formula & symmetry & case & method & remark & result & lab value \\
\hline
KAlC$_2$N$_4$ & Pnma & - & r²SCAN+rVV10 & - & ΔH$_f$ -0.6 eV/atom & - \\
YIr3B & Pm-3m & - & r²SCAN+rVV10 & - & rigidity modulus 120 GPa; elastic modulus (E) 308 GPa & - \\
Al$_2$Au$_2$SrBa$_2$O$_5$ & I4/mmm & - & r²SCAN & - & magnetic moment 0.0 μB per atom & - \\
Tc$_2$PdO$_8$ & P-4 & - & vdW-DF3-opt2 & - & cell volume per atom 17 Å^3/atom & - \\
β-strontium orthosilicate & - & temperature: 300 & Boltzmann equation in r²SCAN & - & average lattice thermal conductivity at 300 K (r2SCAN) 1.82 W/mK; 300 K lattice thermal conductivity (LTC) in the lowest-κ direction from r2SCAN Boltzmann transport calculations 1.49 W/mK; κ$_L$ anisotropy (max/min) at 300 K from the r²SCAN phonon BTE 1.54; mode-averaged phonon linewidth normalized by frequency at 300 K with the r2SCAN meta-GGA 3.3 %; ratio of coherence conductivity κ$_c$ to total lattice thermal conductivity κ$_L$ at 300 K (BTE with the r2SCAN functional) 24.00 % & - \\
In$_3$O$_4$ & Fd-3m & - & r²SCAN & - & bulk modulus 142 GPa & - \\
tetracalcium trialuminate (Ca$_4$Al$_6$O$_{13}$) & I-43m & - & r²SCAN & - & ρ$_{calc}$ 2.59 g cm⁻³; E$_{compound}$ − E$_{competing}$ phases 38 meV per atom; cohesive energy E$_c$ 6.19 eV/atom & density = 2.5 g/cm³ (sodalite type, single crystal, directly measured density) \\
tungsten ditelluride (WTe$_2$) & Pnma & - & r²SCAN+rVV10 & - & ΔH$_f$ -0.1 eV/atom & WTe2 (Pmn21): formation enthalpy = -38 kJ/mol (single crystal, 298.15 K, fluorine combustion calorimetry) \\
TaZrMnK$_5$O$_5$F$_6$ & P4/nmm & - & r²SCAN+U+rVV10 & - & magnetic moment 0.0 μB per atom & - \\
magnesium orthostannate (Mg$_2$SnO$_4$) & Cmmm & - & HSE06 & - & calculated lowest direct bandgap 5.14 eV & - \\
GaAgTeS & Cc & - & HSE06 & - & calculated electronic band gap 1.6 eV & - \\
ThCr2Si2-type Pd$_2$BaAs$_2$ & - & - & LDA & - & ρ$_{calc}$ 8.30 g cm⁻³; E$_{compound}$ − E$_{competing}$ phases 32 meV per atom; total density of states (TDOS) at E$_F$ 0.42 per eV per atom & - \\
AlCo$_3$O$_6$ & R3 & - & DD-r²SCANH & - & calculated electronic band gap 3.3 eV & - \\
Al$_2$Cu$_2$Dy & I4/mmm & - & PBEsol & 4f moments left out & magnetic moment 0.0 μB per atom & - \\
Sb$_2$Te & P-3m1 & - & r²SCAN+rVV10 & - & rigidity modulus 8 GPa; elastic modulus (E) 21 GPa & - \\
BaGa(BO3)F2 & P63/m & - & r²SCAN & - & ρ$_{calc}$ 5.08 g cm⁻³; E$_{compound}$ − E$_{competing}$ phases -17 meV per atom; cohesive energy E$_c$ 5.72 eV/atom & - \\
Zn$_2$Cu$_4$Sr & Pnma & (010)-oriented surface & r²SCAN & - & vacuum work function 3.5 eV & - \\
tantalum triselenide (TaSe$_3$) & P2$_1$/m & wavelength: 633, thickness: 10 & r²SCAN & - & b* 2; chroma 2; solar absorptivity of a planar surface 60 %; light transmittance τ$_v$ of a layer of thickness 10 nm under daylight illumination 30 %; energy width of the hyperbolic regime 0.00 eV; polarization contrast in reflectance at 633 nm 22 points & - \\
Hg$_2$Au & Cmcm & - & a learned potential, on a structure that the potential relaxed and DFT didn't & - & MLIP-relaxed volume (no DFT relaxation) 19.82 Å^3/atom; MLFF formation energy E$_{form}$ of the MLFF-optimised structure without DFT re-optimisation 0.026 eV/atom; ML-potential decomposition energy (negative if stable, structure relaxed by the potential and not by DFT) 42 meV per atom & - \\
Ga$_9$Cu$_{37}$Si$_6$ & R3m & (11-20)-oriented surface & PBEsol & - & E$_{surf}$ 1.3 J/m² & - \\
IrYSe$_3$ & Pnma & - & HSE06+D3 & - & ΔH$_f$ -1.3 eV/atom & - \\
Ti3BeB5 & P-62m & - & PBEsol & - & electron-phonon resistivity at 300 K along the direction of highest conductivity 6.48 μΩ-cm; electrical resistivity anisotropy ratio (max/min) 1.68; phonon-limited electrical resistivity at 77 K from the Ziman formula 0.21 μΩ-cm; temperature coefficient of the phonon-limited resistivity at 300 K 0.537 % per K; Drude relaxation time at 300 K 33.1 fs; PBEsol plasma energy 4.44 eV & - \\
Ca2(O2)F2 & P63/mmc & - & r²SCAN+rVV10 & - & magnetic moment 0.0 μB per atom & - \\
SnTe & R3m & - & HSE06 & - & calculated lowest direct bandgap 0.34 eV & SnTe (Fm-3m): band gap = 0.18 eV \\